First-principles data

| crystal | symmetry | system | method | remark | result |
|---|---|---|---|---|---|
| 4H-SiC | P63mc | Al on Si's site next to Mg on Si's site, 4H polytype, charge -1, spin 1, on the hexagonal site of Si and the quasi-cubic site of Si, about Cs symmetry, nucleus: C with 3 Si at 1.85 to 1.86 Å and 1 Al at 1.99 Å, 3.01 Å from the atom with the most spin | HSE06 | - | ¹³C Fermi contact term a 9.33 MHz; b(¹³C) (where A∥ = a + 2b) 3.59 MHz; Voronoi spin population of the atom 0.068 electrons; s-orbital spin population in the atom's PAW sphere 0.004 electrons; p contribution to the site's PAW-sphere spin magnetisation 0.039 electrons |
| diamond (C) | - | Zn on a lattice site (Zn_C), charge 0, spin 1, about C2v symmetry, nucleus: C with 4 C at 1.53 to 1.55 Å, 4.53 Å from the atom with the most spin, mean of 4 alike | r2SCAN on HSE06 geometries | in a test radical the isotropic part was over 25% off the all-electron value | ¹³C Fermi contact term a 6.12 MHz; b(¹³C) (where A∥ = a + 2b) 1.24 MHz |